Computed values

r²SCAN+rVV10 shifted to the HSE06 gap gives Mg2BeBr6 in No. 15 a photon energy hν at the 1 per micron onset of direct absorption of 5.62 eV, a calculated blueshift of the absorption onset from the bandgap of 0.10 eV, a photon energy hν at the 10 per micron onset of direct absorption of 6.45 eV, a direct optical absorption coefficient α at λ = 589 nm of 0.00 per μm and a photovoltaic efficiency limit of a 0.5 μm film from direct optical transitions of 0.0 %.

HSE06 hybrid DFT gives Ba7ZnBi2O2 in No. 139 a maximum absolute local magnetic moment on Zn (atomic-sphere integration) of 0.51 μB.

r²SCAN+rVV10 predicts that C8H12ClN3O3S in No. 4 has an E_above_hull of 204 meV atom⁻¹, an E_coh per atom of 4.53 eV/atom and a D_calc of 1.68 g cm⁻³.

r2SCAN meta-GGA gives Ba2CuSi2O7 in No. 113 a largest sphere-integrated spin magnetisation of 0.68 μB, an average spin splitting within 1 eV below the valence band maximum of 0.002 eV, a mean spin-splitting energy over the first 1 eV of the unoccupied bands of 0.00 eV and an energy of the lowest competing magnetic order relative to the lowest altermagnetic order of 0.1 meV per magnetic atom.

r²SCAN+rVV10 gives InTiTe2 in No. 160 a centre of gravity of the occupied Te 5s states with respect to the Fermi energy of -11.75 eV, a Te 5p electron count per atom (filled states) of 4.5 and a centre of gravity of the occupied Te 5p states with respect to the Fermi energy of -3.34 eV.

r²SCAN+U shifted to the HSE06 gap predicts that MgFeCrO4 in No. 91 has a photon energy hν at the 1 per micron onset of direct absorption of 3.44 eV, a calculated blueshift of the absorption onset from the bandgap of 0.28 eV, a photon energy hν at the 10 per micron onset of direct absorption of 3.67 eV, a direct optical absorption coefficient α at λ = 589 nm of 0.00 per μm and a photovoltaic efficiency limit of a 0.5 μm film from direct optical transitions of 1.6 %.

r2SCAN meta-GGA gives PdGaRhO6 in No. 102 a m_n* parallel to the (001) plane of 3.3 m_0 and an electron effective mass along c of 19 m_0.

r²SCAN+rVV10 predicts that Sb2SeBr in No. 166 has an E_above_hull of 53 meV atom⁻¹, an E_coh per atom of 2.76 eV/atom, a D_calc of 5.35 g cm⁻³ and a formation energy E_f calculated with spin–orbit coupling (SOC) of -0.310 eV/atom.